{"formula": "Na2LiInBr2Cl4", "sg": "No. 1", "xc": "DFT (PBEsol)", "average volume per atom [Å^3/atom]": 26.4}
{"formula": "In5PAs2Sb2", "sg": "No. 12", "case": "under +2.25% shear between [001] and [010]", "xc": "HISS", "calculated energy band gap [eV]": 0.00}
{"formula": "Sc2InN3", "sg": "I4/mmm", "case": "at 10 GPa", "xc": "DFT (r2SCAN)", "remark": "without LO-TO splitting", "highest phonon wavenumber at q = 0 (without LO–TO splitting) [1/cm]": 617}
{"formula": "InSiTe2S", "sg": "No. 5", "case": "P = 1 GPa", "xc": "r2SCAN+D3(BJ)", "remark": "without LO-TO splitting", "highest phonon wavenumber at q = 0 (without LO–TO splitting) [1/cm]": 535}